Computed values

[PBEsol+SOC] Hf3ZnAl3Si2 [P-62m]: average DOS within approximately ±0.2 eV of the Fermi level = 0.523 states/eV per atom
[WC] B19 VPt [Pmma], ε_[001] = +4.5%, uniaxial: average DOS within approximately ±0.2 eV of the Fermi level = 1.062 states/eV per atom, mean magnitude of the group velocity on the Fermi surface = 3.001 10⁵ m/s
[optB88-vdW] Ta2W2Cu [I4/mmm]: average DOS within approximately ±0.2 eV of the Fermi level = 0.626 states/eV per atom
[hybrid DFT (HSE06)] CaAg5Ga [I-4m2]: average DOS within approximately ±0.2 eV of the Fermi level = 0.295 states/eV per atom
[hybrid DFT (HSE06)] Mg5Zn [P-6m2]: average DOS within approximately ±0.2 eV of the Fermi level = 0.316 states/eV per atom
[vdW-DF-cx] Nb4C2SeSTe2 [Cm], (100) biaxial strain, ε∥ = +1.5%, ε⊥ = 0: average DOS within approximately ±0.2 eV of the Fermi level = 0.195 states/eV per atom
[DFT (r2SCAN)] Rh5Pb3 [Cmmm]: average DOS within approximately ±0.2 eV of the Fermi level = 0.579 states/eV per atom
[OFR2] Ru2Al3 [I4/mmm], -1.5% biaxial strain in the (110) plane: average DOS within approximately ±0.2 eV of the Fermi level = 0.256 states/eV per atom, E_strain = 8.457 meV atom⁻¹, half-trace of the in-plane stress tensor (compression negative) = -6.599 GPa
[WC] NbRuPdCu [Pmmm], on the lattice of NbRuNiCu: average DOS within approximately ±0.2 eV of the Fermi level = 0.266 states/eV per atom, mean magnitude of the group velocity on the Fermi surface = 4.630 10⁵ m/s
[BEEF-vdW] IrCu8 [I4/mmm]: average DOS within approximately ±0.2 eV of the Fermi level = 0.448 states/eV per atom
[HISS] Zn2PdNi [P4/mmm] (remark: doubtful): average DOS within approximately ±0.2 eV of the Fermi level = 0.166 states/eV per atom, mean magnitude of the group velocity on the Fermi surface = 8.762 10⁵ m/s
[MS2] W2B3 [Imm2]: average DOS within approximately ±0.2 eV of the Fermi level = 0.260 states/eV per atom
[SOGGA] Sc3TiAu4 [P4/mmm]: average DOS within approximately ±0.2 eV of the Fermi level = 0.862 states/eV per atom, spin polarization near the Fermi level = 10.92 %, largest local magnetic moment (spin contribution) = 0.727 μ_B
[r2SCAN+D3(BJ)-ATM] LaY2In [P4/mmm]: average DOS within approximately ±0.2 eV of the Fermi level = 0.941 states/eV per atom, mean magnitude of the group velocity on the Fermi surface = 3.161 10⁵ m/s
[PBEsol+SOC] MnFeNiGa [F-43m], at a pressure of 2.5 GPa: average DOS within approximately ±0.2 eV of the Fermi level = 0.628 states/eV per atom, largest local magnetic moment (spin contribution) = 2.762 μ_B, maximum absolute site-resolved orbital moment m_orb = 0.021 μ_B
[rVV10] Zr2SSe2Te [Pm]: average DOS within approximately ±0.2 eV of the Fermi level = 0.114 states/eV per atom, Hill-averaged shear modulus GH = 19.20 GPa, E_VRH = 47.70 GPa, ν_VRH = 0.242